Computed values

TaAu (space group Cmme, No. 67) (pressure: 10 GPa) was studied in HSE06, where its D(E) averaged from about 0.2 eV below to about 0.2 eV above E$_{F}$ equals 0.548 states/eV per atom and its average Fermi velocity equals 5.747 10⁵ m/s.

Within HSE03, L12 ZrRh3 (space group Pm-3m) (+3.6% biaxial strain in the (111) plane, other dimensions held) is found to have a D(E) averaged from about 0.2 eV below to about 0.2 eV above E$_{F}$ of 0.667 states/eV per atom, an average Fermi velocity of 5.464 10⁵ m/s, a strain energy of 61.21 meV atom⁻¹ and a mean in-plane stress σ$_{∥}$ (positive = tensile) of 16.48 GPa.

Within PBEsol, ordered Mg$_{0.5}$Hg$_{0.5}$SnTe$_{2}$ (space group P2/m, No. 10) is found to have a D(E) averaged from about 0.2 eV below to about 0.2 eV above E$_{F}$ of 0.307 states/eV per atom.

Within LDA, La2Sc2Sn2N (space group I4/mmm) is found to have a D(E) averaged from about 0.2 eV below to about 0.2 eV above E$_{F}$ of 0.862 states/eV per atom.

Within LDA, CoNi$_{5}$ (space group P-62m, No. 189) is found to have a D(E) averaged from about 0.2 eV below to about 0.2 eV above E$_{F}$ of 1.557 states/eV per atom, an electron spin polarization in an energy window around E$_{F}$ of -79.20 % and a maximum local spin moment of 1.708 μB.

Within SOGGA, WC-type NbN ([11-20], [0001] shear strain component = +1.2%) is found to have a D(E) averaged from about 0.2 eV below to about 0.2 eV above E$_{F}$ of 0.123 states/eV per atom, a strain energy of 1.147 meV atom⁻¹ and a shear stress of 2.899 GPa.

Within PBEsol, CrGe$_{4}$ (space group Im-3m, No. 229) is found to have a D(E) averaged from about 0.2 eV below to about 0.2 eV above E$_{F}$ of 0.639 states/eV per atom, an electron spin polarization in an energy window around E$_{F}$ of 23.62 %, a G$_{VRH}$ of 50.91 GPa, a VRH-averaged elastic modulus E of 129.2 GPa, an elastic tensor component C$_{11}$ of 137.9 GPa and an elastic tensor component C$_{12}$ of 70.80 GPa.

Within rev-vdW-DF2, CaZnGeH (space group P4/nmm, No. 129) is found to have a D(E) averaged from about 0.2 eV below to about 0.2 eV above E$_{F}$ of 0.282 states/eV per atom.

Within LDA, MoZn$_{2}$Ga (space group P4/mmm, No. 123) is found to have a D(E) averaged from about 0.2 eV below to about 0.2 eV above E$_{F}$ of 0.655 states/eV per atom and an average Fermi velocity of 3.333 10⁵ m/s.

MgTiPtCu (space group F-43m, No. 216) was studied in BLYP, where its D(E) averaged from about 0.2 eV below to about 0.2 eV above E$_{F}$ equals 0.828 states/eV per atom and its average Fermi velocity equals 3.102 10⁵ m/s.

AgAl$_{7}$ (space group Cmmm, No. 65) was studied in r²SCAN+rVV10 (remark: doubtful), where its D(E) averaged from about 0.2 eV below to about 0.2 eV above E$_{F}$ equals 0.306 states/eV per atom.

Within HSE06, CaAuLiGe2 (space group I-4m2) is found to have a D(E) averaged from about 0.2 eV below to about 0.2 eV above E$_{F}$ of 0.267 states/eV per atom.

Within r2SCAN, SnGe6C (space group P3m1) (+2.25% uniaxial strain along [0001], other dimensions held) is found to have a D(E) averaged from about 0.2 eV below to about 0.2 eV above E$_{F}$ of 0.170 states/eV per atom, a strain energy of 6.106 meV atom⁻¹ and a uniaxial stress σ (positive in tension) of 3.895 GPa.

ScGe$_{2}$ (space group Cmcm, No. 63) (under biaxial strain of +1% in the (001) plane) was studied in HSE06, where its D(E) averaged from about 0.2 eV below to about 0.2 eV above E$_{F}$ equals 0.357 states/eV per atom, its strain energy equals 1.813 meV atom⁻¹ and its mean in-plane stress σ$_{∥}$ (positive = tensile) equals 1.601 GPa.

NiGe (space group P4/nmm, No. 129) (fixed NiSi cell) was studied in WC, where its D(E) averaged from about 0.2 eV below to about 0.2 eV above E$_{F}$ equals 0.282 states/eV per atom and its average Fermi velocity equals 6.407 10⁵ m/s.

Within r2SCAN, AlB2-type ScZn$_{2}$ (under biaxial strain of -2% in the (0001) plane) is found to have a D(E) averaged from about 0.2 eV below to about 0.2 eV above E$_{F}$ of 0.558 states/eV per atom, an average Fermi velocity of 5.402 10⁵ m/s, a strain energy of 9.159 meV atom⁻¹ and a mean in-plane stress σ$_{∥}$ (positive = tensile) of -4.561 GPa.